the gas-phase dissociation MoCl(CO)4 → MoCl(CO)3 + CO by B2GP-PLYP-D3(BJ)//ωB97X-D3(BJ) (remark: not checked against measurements) => bond dissociation energy at 0 K 1.09 eV